Simulation summary

Formula & Space group & System & Functional & Result & experiment \\
\hline
Sc2AgNaO4 & No. 194 & - & r2SCAN+rVV10 & magnetic moment 0.00 μB per atom & - \\
Sr2MgCdAs2Se & R3m & neutral Se vacancy & DFT-r2SCAN & change in total supercell magnetisation on introducing a vacancy 0.00 μ_B & - \\
In2Au15Cu2Nb & No. 6 & - & DFT-HSE06 & ΔEf -0.07 eV atom⁻¹ & - \\
HfMg2Ge5Se12 & No. 149 & - & DFT-r2SCAN & bulk modulus B0 24 GPa & - \\
Pd16Li21H21 & No. 139 & - & DFT-r2SCAN & elastic shear modulus 40 GPa; elastic modulus 100 GPa & - \\
Mn2CoAs3 & P-3m1 & - & DFT-r2SCAN & mean atomic volume 16.1 Å3/atom & - \\
sodalite-type SrB3C3(321) surface & - & - & DFT-r2SCAN & E_vac − EF 4.12 eV & - \\
YBCO-124 (Ba2YCu4O8) & - & - & DFT-r2SCAN & bulk modulus B0 118 GPa & bulk modulus 112 GPa (124, 301 K, high-pressure x-ray diffraction) \\
CaCu2Se2 & P-3m1 & - & DFT-r2SCAN & shallow-donor binding energy in the hydrogenic effective-mass approximation 11.8 meV; orbit radius of a donor electron in the hydrogenic model 45.3 angstrom; static relative permittivity εr screening a point charge 13.4 & - \\
RePtN2 & No. 194 & - & DFT-PBEsol & calculated density 15.50 g/cm³; formation energy with respect to competing phases -157 meV atom⁻¹; DOS at EF 0.16 per eV per atom & - \\
SnPdS & No. 29 & - & r2SCAN+rVV10 & bulk modulus B0 110 GPa & - \\
Mo2Nb3KO14 & No. 166 & - & DFT-HSE06 & mean atomic volume 16.2 Å3/atom & - \\